Within LDA, a (100)-oriented surface of monoclinic InScO₃ in C2/m (23.0 Å thick layer) is found to have an electron affinity χ of 4.53 eV. Within LDA, face-centered cubic Sc is found to have a bulk elastic modulus of 59 GPa. Experiment gives Sc (α, close-packed hexagonal, P63/mmc) a bulk modulus of 56.6 GPa (300 K). Within LDA, a (10-10)-oriented surface of h-MgO (18.1 Å thick layer) is found to have an ionization potential of 5.55 eV. Experimentally, MgO (Fm-3m) has an ionisation energy of 6.7 eV (MIES). Within PBE, trigonal Hf₂TiCN₂ in P-3m1 is found to have a heat of formation of -1.50 eV per atom. Within LDA, a nanosheet of monoclinic ZrMoSe₂Te₂ in Pm (number of layers: 1) (remark: doubtful: it includes the strain energy of another functional's geometry) is found to have a heat of formation of -0.63 eV per atom. orthorhombic CoNiGeSi in Pmc2₁ was studied in vdW-DF2, where its mean density of states in a window of roughly ±0.2 eV centred on E_F equals 0.331 states/eV per atom. Within PBEsol, the (010) surface of FeNiB2 in Pmc21 (3.9 Å film) (remark: doubtful) is found to have an average distance from each atom to its closest neighbor of 1.862 Å, a film thickness t from the outermost nuclear positions of 2.662 Å and a minimum atomic pair distance r_min of 1.717 Å. hexagonal BaPbV₂Se₆ in P-6m2 was studied in HSE06, where its largest single-site spin moment (m_max) equals 1.872 μB. Within optB88-vdW, a (010)-oriented surface of monoclinic ordered Sc₀.₇₅Al₀.₂₅N in C2/m (4.6 Å thick layer) is found to have an electron affinity χ of 3.11 eV. A nanosheet of rhombohedral CdI₂ in R-3m (number of layers: 1) was studied in PBE+D3(BJ), where its average distance from each atom to its closest neighbor equals 3.006 Å, its thickness between the outermost atoms equals 3.484 Å and its lattice parameter a equals 4.242 Å. Within PBE, a neutral Mg-on-Cd antisite in Mg3Cd in P63/mmc (24-atom cell) is found to have a mean radial displacement of the defect's first coordination shell (positive outward) of 0.011 Å and a maximum host-atom displacement of 0.016 Å. Within WC, a neutral H interstitial in trigonal Se (27-atom simulation cell) is found to have a calculated HOMO-LUMO gap of 0.000 eV. Within HSE06+D3(BJ), a (10-10)-oriented surface of AlN (5.4 Å thick layer) is found to have an ionization potential of 6.52 eV. Experiment gives AlN (P63mc) an ionisation energy of 9.5 eV (air-exposed epitaxial film, unchanged after sputter and anneal, synchrotron ARUPS). Li4AgCl5 in I4/mmm was studied in PBE, where its lowest zone-center optical phonon frequency (negative if imaginary) equals 29.41 cm⁻¹. Within PBE0@PBE, the (11-20) surface of Cd3ZnSe2Te2 in P3m1 (11.1 Å film) is found to have an electron affinity χ of 3.64 eV. A (11-20)-oriented surface of hexagonal ScNb in P-6m2 (7.7 Å thick layer) was studied in PBEsol+SOC, where its mean density of states in a window of roughly ±0.2 eV centred on E_F equals 1.582 states/eV per atom.